Task: estimate the DFT-HSE06 result for SnIrO4 in Cmmm.
Answer: computed direct gap Eg^dir 1.08 eV

Q: What does DFT-r2SCAN give for La2Zn5Al in Cmcm?
A: The interband ε2 at 0.5 eV is 79, the interband ε2 at 0.75 eV is 54, the interband ε2 at 1 eV is 38, the interband ε2 at 1.25 eV is 32, the interband ε2 at 1.5 eV is 28 and the interband ε2 at 2 eV is 20.